First-principles data

Task: estimate the DFT (r2SCAN) result for Sr3WO6 (P21/c).
Answer: ε_s 20.5

Task: estimate the hybrid DFT (HSE06) result for O6 Pr2 Rh1 Sc1 (P21/c, No. 14) (remark: 4f levels left out).
Answer: calculated smallest direct gap 3.68 eV

Task: estimate the hybrid DFT (HSE06) result for Cl2 S1 Ta1 (C2/m, No. 12).
Answer: calculated smallest direct gap 0.53 eV

Q: What does r2SCAN, from the optical spectrum give for B1 InSe?
A: The plasma frequency of the Drude term is 6.53 eV.